Calculated properties

Q: What does HSE06 give for ScPbIO6 (P312)?
A: The calculated band gap E_g is 3.56 eV.

Q: What does PBEsol give for intermetallic Al2CoSn (P63/mmc, no. 194) (fixed Mg2CoSn cell)?
A: The average nearest-neighbor distance is 2.625 angstrom and the mean distance between the aluminum site and the 11 closest atoms is 2.916 angstrom.

Task: estimate the MGGAC result for Rb3NbSe3Te (Cc, no. 9).
Answer: CBM effective mass 1.19 m_e

Q: What does PBEsol give for intermetallic W6Cu7 (R-3m, no. 166) (+1% uniaxial strain parallel to [1-100])?
A: The V/N is 13.1 Å3/atom.

Q: What does MGGAC give for the hafnium scandium gallium nitride Hf4ScGaN2 (P-6m2, no. 187)?
A: The calculated band gap E_g is 0.00 eV.

Q: What does PET-MAD-S 1.6 (machine-learned potential) give for rhombohedral LaGaO3 (R-3c, no. 167) (sheared by +1.8% between the [0001] and [1-100] axes)?
A: The elastic strain energy is 0.786 meV atom⁻¹ and the shear stress is 1.214 GPa.

Task: estimate the r2SCAN result for intermetallic BaPd2 (P6/mmm, no. 191) (remark: doubtful).
Answer: average v_F 4.680 10⁵ m/s

Task: estimate the rVV10 result for the vanadium rhenium selenide VReSe4 (Cm, no. 8) (external pressure of 2 GPa).
Answer: DOS near E_F (about ±0.2 eV) 0.392 states/eV per atom

Q: What does PBEsol give for AuCu2Mg (I-4m2)?
A: The bulk modulus B_0 is 123 GPa.

Q: What does HSE06 give for the titanium bismuth arsenide Ti2BiAs (R-3m, no. 166) (fixed Zr2BiAs cell)?
A: The second-order elastic constant C13 is 20.24 GPa, the second-order elastic constant C33 is 88.30 GPa, the second-order elastic constant C44 is 26.09 GPa, the Poisson's ratio ν_H in the Hill approximation is 0.286, the longitudinal acoustic velocity (polycrystalline average) is 3.377 km/s and the polycrystalline shear wave velocity is 1.848 km/s.

Task: estimate the r2SCAN result for intermetallic WAg2Ni2 (C2/m, no. 12) (biaxial ε_∥ = -2%, (001) plane).
Answer: DOS near E_F (about ±0.2 eV) 0.408 states/eV per atom

Task: estimate the HSE06+D3(BJ) result for Bi2Sb2Se3Te3 (R3m, no. 160) (ordered, space group R3m, 0% unlike pairs).
Answer: calculated band gap E_g 0.37 eV